{"compound": "Pb₂Bi₂Se₅", "space_group": "P3̄m1, trigonal", "method": "r2SCAN+rVV10", "crystal density [g/cm^3]": 7.973, "mean distance to the closest neighbouring atom [Å]": 2.940, "lattice parameter along the a axis [Å]": 4.287, "c [Å]": 32.12, "average distance from the Se site to the atoms in its nearest-neighbour shell [Å]": 3.024}
{"compound": "NiPt₄Al₅", "space_group": "P3m1, trigonal", "method": "DFT-r2SCAN", "crystal density [g/cm^3]": 11.01, "mean distance to the closest neighbouring atom [Å]": 2.527, "lattice parameter along the a axis [Å]": 2.870, "c [Å]": 20.59, "mean distance d_avg of the 12 nearest atoms from the Pt site [Å]": 2.800}
{"compound": "Ni₃CuAl₄", "space_group": "P2/m, monoclinic", "method": "DFT-r2SCAN", "crystal density [g/cm^3]": 5.927, "mean distance to the closest neighbouring atom [Å]": 2.467, "lattice parameter along the a axis [Å]": 4.112, "lattice constant b [Å]": 2.835, "c [Å]": 8.472, "conventional unit-cell parameter β [°]": 99.59}
{"compound": "WMo₂Te₆", "space_group": "C2/m, monoclinic", "method": "r2SCAN+rVV10", "crystal density [g/cm^3]": 8.139, "mean distance to the closest neighbouring atom [Å]": 2.679, "lattice parameter along the a axis [Å]": 14.67, "lattice constant b [Å]": 3.512, "c [Å]": 10.72, "conventional unit-cell parameter β [°]": 122.6}
{"compound": "VNiSi₃", "space_group": "Cmmm, orthorhombic", "method": "DFT-r2SCAN", "crystal density [g/cm^3]": 4.543, "mean distance to the closest neighbouring atom [Å]": 2.274, "lattice parameter along the a axis [Å]": 3.802, "lattice constant b [Å]": 20.20, "c [Å]": 3.691, "mean distance d_avg of the 14 nearest atoms from the V site [Å]": 2.914}
{"compound": "Cu₂HgSiSe₂Te₂", "space_group": "C2, monoclinic", "method": "DFT-r2SCAN", "crystal density [g/cm^3]": 6.280, "mean distance to the closest neighbouring atom [Å]": 2.468}
{"compound": "SrLaGaO₄", "space_group": "I4mm, tetragonal", "experiment": "SrLaGaO4 (K2NiF4 type, I4/mmm): density = 6.388 g/cm³", "method": "DFT-r2SCAN", "crystal density [g/cm^3]": 6.423, "mean distance to the closest neighbouring atom [Å]": 2.114, "lattice parameter along the a axis [Å]": 3.849, "c [Å]": 12.57, "mean distance d_avg of the 6 nearest atoms from the Ga site [Å]": 1.984}
{"compound": "Au₂CuSn", "space_group": "P4/mmm, tetragonal", "method": "DFT-r2SCAN", "crystal density [g/cm^3]": 13.71, "mean distance to the closest neighbouring atom [Å]": 2.900, "lattice parameter along the a axis [Å]": 4.150, "c [Å]": 4.051, "mean distance d_avg of the 12 nearest atoms from the Au site [Å]": 2.911}
{"compound": "Ca₂PbCl₆", "space_group": "P3̄1m, trigonal", "system": "P-31m order with 33% unlike pairs", "method": "HSE06+D3", "crystal density [g/cm^3]": 3.097, "mean distance to the closest neighbouring atom [Å]": 2.772, "lattice parameter along the a axis [Å]": 7.255, "c [Å]": 11.76}
{"compound": "Ag₂MgGeS₂Se₂", "space_group": "Fmm2, orthorhombic", "method": "DFT-HSE06", "crystal density [g/cm^3]": 4.572, "mean distance to the closest neighbouring atom [Å]": 2.382, "lattice parameter along the a axis [Å]": 7.939, "lattice constant b [Å]": 8.151, "c [Å]": 12.00, "mean distance d_avg of the 4 nearest atoms from the Mg site [Å]": 2.551}
{"compound": "CaAg₂", "space_group": "P6/mmm, hexagonal", "method": "DFT-r2SCAN", "crystal density [g/cm^3]": 6.023, "mean distance to the closest neighbouring atom [Å]": 2.906, "lattice parameter along the a axis [Å]": 4.709, "c [Å]": 3.673, "mean distance d_avg of the 12 nearest atoms from the Ca site [Å]": 3.281}
{"compound": "AlInGa₂PSb₃", "space_group": "P1, triclinic", "system": "P1 order with 50% unlike pairs", "method": "DFT-PBEsol", "crystal density [g/cm^3]": 5.045, "mean distance to the closest neighbouring atom [Å]": 2.540, "lattice parameter along the a axis [Å]": 8.575, "lattice constant b [Å]": 8.592, "c [Å]": 11.32}
{"compound": "SrPtSbAs", "space_group": "P1̄, triclinic", "method": "DFT-PBEsol", "crystal density [g/cm^3]": 8.297, "mean distance to the closest neighbouring atom [Å]": 2.735, "lattice parameter along the a axis [Å]": 6.623, "lattice constant b [Å]": 6.685, "c [Å]": 8.970}
{"compound": "La₄AgZn₂Al", "space_group": "C2/m, monoclinic", "system": "C2/m order", "method": "DFT-PBEsol", "crystal density [g/cm^3]": 6.597, "mean distance to the closest neighbouring atom [Å]": 3.188, "lattice parameter along the a axis [Å]": 9.110, "lattice constant b [Å]": 15.83, "c [Å]": 9.105, "conventional unit-cell parameter β [°]": 109.1}
{"compound": "HfPo", "space_group": "Fm3̄m, cubic", "method": "DFT-r2SCAN", "crystal density [g/cm^3]": 11.88, "mean distance to the closest neighbouring atom [Å]": 3.003, "lattice parameter along the a axis [Å]": 6.007, "minimum nearest-neighbour distance for Hf [Å]": 3.003}
{"compound": "V₂Ni₅Pd₅", "space_group": "Pmmm, orthorhombic", "method": "DFT-r2SCAN", "crystal density [g/cm^3]": 10.08, "mean distance to the closest neighbouring atom [Å]": 2.549, "lattice parameter along the a axis [Å]": 3.619, "lattice constant b [Å]": 3.788, "c [Å]": 11.15, "mean distance d_avg of the 12 nearest atoms from the V site [Å]": 2.594}